Calculated properties

YPdGe (Imm2, orthorhombic) / DFT (r2SCAN) / average Bader volume of Y 15.2 Å3 / average Bader volume of Pd 22.3 Å3 / average Bader volume of Ge 20.9 Å3
NiIn₂ (Fm3̄m, cubic) / DFT (r2SCAN) / volume-specific absorption cross-section σ_abs/V of a small sphere in H₂O (400–700 nm) 14 μm²/μm³ / volume-specific absorption cross-section σ_abs/V of a small sphere in H₂O (700–1350 nm) 5.8 μm²/μm³
Eu₃Co₂In₁₅ (P4/mbm, tetragonal) / DFT (r2SCAN) / net spin moment 0.00 μB per atom
Sr₃Ag₂Si₄ (C2/m, monoclinic) / DFT (r2SCAN) / absorptive part of the interband relative permittivity at 0.5 eV 15 / absorptive part of the interband relative permittivity at 0.75 eV 12 / absorptive part of the interband relative permittivity at 1 eV 14 / absorptive part of the interband relative permittivity at 1.25 eV 11 / absorptive part of the interband relative permittivity at 1.5 eV 11 / absorptive part of the interband relative permittivity at 2 eV 12
NbV₁₄W (Cmmm, orthorhombic) / DFT (r2SCAN) / ΔHf 0.00 eV atom⁻¹
La₂Rh₂Cu (Immm, orthorhombic) / DFT (r2SCAN) / modulus of elasticity in shear 16.3 GPa / Young modulus 46.2 GPa / Poisson's ratio ν 0.42 / theoretical density 8.56 g/cm^3 / hydrostatic bulk modulus 93.8 GPa / universal elastic anisotropy (AU) 3.7
Y₃CoNi (C2/m, monoclinic) / DFT (r2SCAN) / ΔHf -0.16 eV atom⁻¹
LaNiPdAl (P6₃mc, hexagonal) / DFT (r2SCAN) / theoretical E_gap 0.00 eV
Zr₃V₂Ga₃ (P6₃/mcm, hexagonal) / DFT (r2SCAN) / modulus of elasticity in shear 70.6 GPa / Young modulus 176 GPa / Poisson's ratio ν 0.24 / theoretical density 6.80 g/cm^3 / hydrostatic bulk modulus 113 GPa / universal elastic anisotropy (AU) 0.20
La₂Zn₃Al₅ (Ibam, orthorhombic) / DFT (r2SCAN) / resistivity × MFP, worst axis 39.3 ×10⁻¹⁶ Ω m²
YMgNi₂Ga₂ (P3̄m1, trigonal) / DFT (r2SCAN) / second-order elastic constant C11 196 GPa / second-order elastic constant C12 79.8 GPa / second-order elastic constant C13 60.9 GPa / second-order elastic constant C33 131 GPa / second-order elastic constant C44 37.2 GPa / second-order elastic constant C14 20.4 GPa
MgZr₂Au (P4mm, tetragonal) / DFT (r2SCAN) / absorptive part of the interband relative permittivity at 0.5 eV 41 / absorptive part of the interband relative permittivity at 0.75 eV 41 / absorptive part of the interband relative permittivity at 1 eV 40 / absorptive part of the interband relative permittivity at 1.25 eV 35 / absorptive part of the interband relative permittivity at 1.5 eV 34 / absorptive part of the interband relative permittivity at 2 eV 24